| Formula | Space group | System | Method | Result |
|---|---|---|---|---|
| Nb2TaN3 | No. 155 | neutral Ta monovacancy, 24-atom supercell at -1% (0001) epitaxial strain | PBEsol | mean outward shift of the defect site's first shell of neighbours 0.115 Å; largest shift of a host atom 0.117 Å |
| Ni2CaSi2 | No. 139 | - | PET-OMat-S (machine-learned potential) | volume 15.3 Å³ per atom |